At the r²SCAN + spin-orbit coupling level, tetragonal CdAu₂O₄ (I4₁/a, tetragonal) shows a valence spin splitting of 0.00 meV, a valence spin splitting coefficient α of 0.00 eV Å, a conduction spin splitting of 0.00 meV and a conduction spin splitting coefficient α of 0.00 eV Å.
According to r²SCAN + spin-orbit coupling, triclinic C₅H₆F₆O₂ (P1, triclinic) has a valence spin splitting of 0.00 meV and a conduction spin splitting of 0.00 meV.
At the r²SCAN + spin-orbit coupling level, orthorhombic Rb₂MgO₂ (Ibam, orthorhombic) shows a valence spin splitting of 0.00 meV, a valence spin splitting coefficient α of 0.00 eV Å, a conduction spin splitting of 0.00 meV and a conduction spin splitting coefficient α of 0.00 eV Å.
At the r²SCAN + spin-orbit coupling level, monoclinic C₉H₁₄Cl₆N₂O₄ (P2₁, monoclinic) shows a valence spin splitting of 0.00 meV and a conduction spin splitting of 1 meV.